Calculated properties

* tetragonal ordered Al$_{0.75}$In$_{0.25}$Te in #121: DFT (PBEsol) atomic volume 27.1 Å^3/atom
* rhombohedral Co$_{5}$Al$_{2}$ in #166: DFT (PBEsol) (remark: without LO-TO splitting) highest phonon wavenumber at q = 0 (without LO–TO splitting) 384 1/cm
* hexagonal CaNiZn$_{4}$ in #187: r2SCAN meta-GGA 300 K lattice-scattering resistivity in the basal plane 22.54 uOhm cm, phonon contribution to the c-axis resistivity at 300 K 11.82 uOhm cm, electron-phonon coupling constant λ 0.476, 300 K electron mean free path 7.757 nm
* orthorhombic MgGeZn$_{3}$O$_{5}$ in #44, at the lattice parameters of MgCdZn$_{3}$O$_{5}$: HISS calculated E$_{g}$ (direct) 2.117 eV
* cubic VMo in #221, 1:1 superlattice: DFT-LDA B$_{0}$ 259 GPa
* trigonal Co$_{2}$ZnGe$_{2}$ in #164: HISS calculated energy gap 0.00 eV
* TaNbW2Mo8 in P-1, +1.2% biaxial strain in the (100) plane: DFT (PBEsol) (remark: doubtful) strain energy 6.002 meV per atom
* orthorhombic CdZn$_{3}$SeTe$_{3}$ in #38: r2SCAN meta-GGA lowest Γ-point phonon frequency excluding acoustic modes (imaginary reported as negative) 31.65 1/cm, Tr(κ$_{L}$)/3 at 300 K 4.329 W/mK, average lattice thermal conductivity of the isotopically pure crystal at 300 K 4.431 W/mK